DFT results

Compound & Space group & Case & Functional & Remark & Result \\
\hline
Pd3Au3Ga2 & P-62m & - & BEEF-vdW & - & DOS within ~0.2 eV of EF 0.449 states/eV per atom \\
Zr2IrP(001) surface & P21/m & 21.2 Å thick film & LDA & - & DOS within ~0.2 eV of EF 0.736 states/eV per atom \\
SrCu2O2 & I41/amd & Sc substituting for Cu, 1 of 12 replaced & HSE06 & - & c-axis length 9.607 Å; average distance from the dopant site to its 2 nearest neighbors 1.968 Å; volume change per atom 5.211 % \\
LiCoSO4F & P-1 & Fe substituting for Co (site 1 of 2), 1 in 4 & r2SCAN & - & calculated largest energy gap near the Fermi level 1.423 eV; calculated occupied-unoccupied gap 0.323 eV \\
A15 V3Co & - & - & r2SCAN-L & doubtful: the average over energy may be far from the value at the Fermi level itself, and can even change the other way & DOS within ~0.4 eV of EF 1.024 states/eV per atom \\
KSnH & P21/m & (010) surface, 11.4 Å film & sX-LDA & - & CBM depth below vacuum 2.8 eV \\
hafnium silicate(110) surface & I41/amd & 7.0 Å thick film & vdW-DF-C09 & - & IP 7.8 eV \\
Cs3Ag2Cl3Br2 & Fmmm & Se substituting for Cl (next to 6 Cs), 1 of 9 replaced & MACE-MPA-0+D3(BJ) (machine-learned potential) & - & substitution energy E_sub 3.2 eV \\
Cr4Rh4Ni5(110) surface & I4/m & 13.0 Å thick film & r2SCAN+rVV10 & - & vacuum work function 4.3 eV \\
V3SnGe5 & C2 & - & PET-OMat-S (machine-learned potential) & - & Hill-averaged shear modulus GH 77.17 GPa; modulus of elasticity (Hill average) 193.5 GPa; highest zone-center phonon frequency of the computed cell 269.2 cm⁻¹; excess enthalpy over a mechanical mixture of P6222 VGe2 and P6222 VSn2 30.33 meV atom⁻¹; polycrystalline Poisson's ratio ν (Hill average) 0.254; longitudinal acoustic velocity (polycrystalline average) 5.607 km/s \\
Hf2TaSnS8 & P3m1 & neutral antisite Sn on the Hf sublattice (site 1 of 2), pure-element reservoirs, 48-atom supercell & rVV10 & - & formation energy E_f 4.1 eV \\
Hf2VSe6 & R-3 & - & LDA & - & atomic volume 21 A^3/atom \\
AlGa3Ge2O10 & Cm & - & HSE06 & doubtful: it includes the strain energy of another functional's geometry & excess enthalpy over a mechanical mixture of Cmcm Ga2GeO5 and Cmcm Al2GeO5 4.909 meV atom⁻¹ \\
Pt2AgGa & P4/mmm & - & HISS & - & DOS within ~0.4 eV of EF 0.197 states/eV per atom \\
ZrIBr2 & Cmcm & - & r2SCAN+D3(BJ) & doubtful: the cells may differ in a second way, such as a distortion that only some of them made, so their differences needn't come from the stated change & DOS within ~0.4 eV of EF 0.523 states/eV per atom \\
HfTi3C2N2(110) surface & P4mm & 10.9 Å thick film & HSE06 & - & DOS within ~0.2 eV of EF 0.192 states/eV per atom \\